First-principles data

compound & space group & functional & result \\
\hline
tetragonal Ti$_2$Ta (0 0 1) surface & I4/mmm & DFT (LDA) & WF 3.52 eV \\
B19 WIr & - & DFT-r2SCAN & √⟨v_F²⟩ 6.46 10⁵ m/s; plasma frequency for light polarized along a 6.46 eV; b-axis plasma frequency 7.01 eV; intraband plasma frequency for c-axis polarisation 6.26 eV \\